AlPO₄ (0001)/AlAsO₄ (0001) | r2SCAN+rVV10 with HSE06 band edges | valence offset (film less substrate): 0.413 eV | conduction offset (film less substrate): 2.02 eV
Zr9Te8 in Imm2 | r²SCAN | density: 7.36 g/cm³ | energy above competing phases: 62 meV/atom | cohesive energy: 5.02 eV/atom | states at Fermi level: 0.17 per eV per atom
Pm-3m ThRh3(100) on F-43m ZnS(110) | r2SCAN+rVV10 | shortest distance across: 2.27 Å | interface dipole: -0.127 eV
t-ZrO₂ (001)/monoclinic HfZrO₄ (001) [ferroelectric hafnia (100)] | r2SCAN+rVV10 with HSE06 band edges | valence offset (film less substrate): -0.301 eV | conduction offset (film less substrate): -0.329 eV
MgAl₂C₂ (0001)/SiS₂ (010) | r2SCAN+rVV10 with HSE06 band edges | valence offset (film less substrate): 3.33 eV | conduction offset (film less substrate): 1.98 eV
RuAl (100)/AlN (10-10) junction | r2SCAN+rVV10 (remark: this method failed a lab check: work of separation) | work of separation: 3.02 J/m²
LiF (100)/Cu₃TaSe₄ (100) | r2SCAN+rVV10 with HSE06 band edges | valence offset (film less substrate): -4.57 eV | conduction offset (film less substrate): 4.88 eV
NaI (100)/Cu₃AsS₄ (110) junction | r2SCAN+rVV10 | work of separation: 0.200 J/m² | shortest distance across: 2.81 Å | interface dipole: -0.307 eV
P4/nmm LaOF(101) on Fm-3m ThO2(111) | r2SCAN+rVV10 | work of separation: 1.82 J/m² | shortest distance across: 2.38 Å | interface dipole: -0.146 eV
Sn₃Zn₄CdHg₃PbO₁₆ in P1, (110) surface | r²SCAN | surface energy: 0.84 J/m2
AlNi₄Th in Cmmm, partner: Mg(0001) | r²SCAN | work of adhesion to Mg(0001) by r2SCAN: 2.08 J/m² | wetting ratio with Mg(0001) by r2SCAN: 1.70
hexagonal GaN (11-20)/BiGaO₃ (010) junction, lattice match 4 | r2SCAN+rVV10 | work of separation: 0.700 J/m² | shortest distance across: 1.96 Å | interface dipole: 1.75 eV
P42/mnm TiO2(100) on P42/ncm AuI(001) | r2SCAN+rVV10 | work of separation: 0.190 J/m² | shortest distance across: 3.05 Å | interface dipole: 0.249 eV
ZrRu (111)/WSi₂ (110) junction | r2SCAN+rVV10 | work of separation: 4.90 J/m² | shortest distance across: 2.37 Å | contact potential: -0.253 eV
InAs (110)/Tl₂O (0001) junction | r2SCAN+rVV10 | work of separation: 0.295 J/m² | shortest distance across: 3.28 Å | interface dipole: 0.314 eV
rhombohedral Al₂O₃ (01-12)/AlF₃ (01-12) junction | r2SCAN+rVV10 | work of separation: 1.54 J/m² | shortest distance across: 1.72 Å | interface dipole: -3.13 eV
F-43m InAs(100) on Fd-3m Si(100) | r2SCAN+rVV10 with HSE06 band edges | valence offset (film less substrate): -0.00800 eV | conduction offset (film less substrate): -0.833 eV; vs experiment: the interface of Si with InAs: valence band offset 0.15 eV (Si's edge is the higher, (110) face, amorphous Si on InAs(110), photoemission)
MgF₂ (100)/AgYTe₂ (100) | r2SCAN+rVV10 with HSE06 band edges | valence offset (film less substrate): -6.37 eV | conduction offset (film less substrate): 1.82 eV
Sn₃In₃Cd₂O₁₂ in R3 | r²SCAN | computed band gap: 0.00 eV
In(101) on Hf-ended SrHfO3(101) (orthorhombic perovskite structure) | r2SCAN+rVV10 (remark: this method failed a lab check: a work of adhesion's change between two substrates) | work of separation: 0.750 J/m² | work of adhesion (at most twice the metal's surface energy): 0.751 J/m² | contact angle: 63.0 degrees
Pt₂Si (101)/t-HfO₂ (100) junction | r2SCAN+rVV10 | shortest distance across: 2.32 Å | interface dipole: 0.943 eV
W₄VB₃ in P4/mbm | r²SCAN | bulk modulus: 340 GPa
P63/mmc BN(0001) on I4/mmm Bi2O2Se(112) | r2SCAN+rVV10 with HSE06 band edges | valence offset (film less substrate): -1.42 eV | conduction offset (film less substrate): 3.15 eV
ZnO (10-10)/rhombohedral Al₂O₃ (01-12) | r2SCAN+rVV10 with HSE06 band edges | valence offset (film less substrate): 1.48 eV | conduction offset (film less substrate): -4.19 eV; vs experiment: the interface of ZnO with Al2O3: valence band offset 0 eV (in size, ZnO is Al-doped)